Computed values

Task: estimate the ωB97M-V//r2SCAN+rVV10 result for the HfF4 adsorption complex on OH-covered amorphous SiO2, with 4.1 OH groups/nm² (molecular adsorbate, areal density 0.69 nm⁻²) (remark: the same calculation in r2SCAN+rVV10 missed its lab check; one small patch, and a learned potential made the glass; the surface is metastable, as it has a lower form).
Answer: adsorption energy, negative when adsorption is favourable -1.63 eV